Calculated properties

formula & space group & functional & density [g/cm³] & energy above competing phases [meV/atom] & states at Fermi level [per eV per atom] \\
\hline
YPd$_{2}$Si$_{2}$ (yttrium palladium silicide) & I4/mmm, No. 139 & PBEsol & 7.15 & -65 & 0.47 \\